First-principles data

Calculations on a SnCoGe(110) slab (F-43m) (14.5 Å thick film) with MACE-MPA-0 (machine-learned potential) yield a surface energy of 0.95 J m-2.
With r2SCAN-L, we obtain for a BaH4O2Br2(001) slab (C2/c) (3.8 Å thick film) (remark: doubtful: it includes the strain energy of another functional's geometry) a surface energy of 0.25 J m-2.
With HSE06, we obtain for a LaRu2Si2N(100) slab (I4/mmm) (8.1 Å thick film) (remark: doubtful: it includes the strain energy of another functional's geometry) a surface energy of 2.06 J m-2.
Calculations on the (010) surface of Sc6SiS5 (C2/m) (11.0 Å film) with HSE06 (remark: doubtful: it includes the strain energy of another functional's geometry) yield a surface energy of 1.03 J m-2.
With optB88-vdW, we obtain for a La2InGa(110) slab (P4/mmm) (5.4 Å thick film) (remark: doubtful: it includes the strain energy of another functional's geometry) a surface energy of 0.88 J m-2.
Calculations on the (10-10) surface of In2Ga4As3Sb3 (P31m) (12.7 Å film) with r2SCAN+SOC (remark: doubtful: it includes the strain energy of another functional's geometry) yield a surface energy of 0.49 J m-2.
With r2SCAN+SOC, we obtain for the (11-20) surface of YScAu2Ga2 (P-3m1) (8.8 Å film) a surface energy of 1.57 J m-2.
With EAM (force field), we obtain for a MgAu2AgAl2(11-20) slab (P-3m1) (9.0 Å thick film) a surface energy of 0.89 J m-2.
With r2SCAN, we obtain for a W2P3(001) slab (C2/m) (7.6 Å thick film) a surface energy of 1.89 J m-2.
Calculations on a Zr4SnC2Sb(11-20) slab (P-6m2) (6.7 Å thick film) with MS0 (remark: doubtful: it includes the strain energy of another functional's geometry) yield a surface energy of 1.84 J m-2.
Calculations on an In5As2Sb3(100) slab (Imm2) (9.0 Å thick film) with PBEsol yield a surface energy of 0.46 J m-2.
Calculations on the (100) surface of LaAu2ZnAl (I-4m2) (8.4 Å film) with PET-OMAD-S (machine-learned potential) yield a surface energy of 1.06 J m-2.
With MS-B86bl, we obtain for a MgNiSi(010) slab (Pnma) (11.9 Å thick film) (remark: doubtful: it includes the strain energy of another functional's geometry) a surface energy of 1.46 J m-2.
With HSE06, we obtain for a MgCdTe2(11-20) slab (R3m) (11.4 Å thick film) a surface energy of 0.29 J m-2.
With r2SCAN+SOC, we obtain for a PtSnS(100) slab (Pca21) (9.2 Å thick film) (remark: doubtful: it includes the strain energy of another functional's geometry) a surface energy of 1.12 J m-2.
With HSE06, we obtain for a Hf2CN4(10-11) slab (P-3m1) (11.3 Å thick film) a surface energy of 0.96 J m-2.